Formula; Symmetry; Case; Method; Remark; Result
W₂CdSrO₈; I4̄; -; TPSS; -; E_form -2.2 eV/atom
Pb2ScBiO6; R-3; +0.75% uniaxial strain along [0001]; HSE12; -; calculated smallest valence-to-conduction band gap at the same k-point 3.184 eV
BiAuBaS₃; P2₁/m; -; SCAN; doubtful: so small a gap may close between the k-points; calculated band-gap energy 0.0 eV
In₂Zn₂MgSr; P3̄m1; -; DFT-HSE06; -; average DOS within approximately ±0.2 eV of the Fermi level 0.329 states/eV per atom
Ga₄CoSc₅; P4/mmm; (001) in-plane biaxial strain of -3%; SevenNet-0 (machine-learned potential); -; mean atomic volume 19 Å^3/atom
PdNiCo₂; P4/nmm; -; DFT (LDA); -; "average DOS within approximately ±0.2 eV of the Fermi level 1.052 states/eV per atom; spin polarization around the Fermi energy -68.47 %; largest atomic spin magnetic moment 1.764 μB; K_u -0.343 MJ/m³; orbital moment m_orb of the most strongly magnetic element 0.079 μB"
ordered Mg₀.₅Cd₀.₅Se; P4/mmm; -; v2-sregTM; -; average DOS within approximately ±0.2 eV of the Fermi level 0.071 states/eV per atom
Zr₄C₃O; R3̄m; -; DFT-HSE06; -; calculated band-gap energy 0.0 eV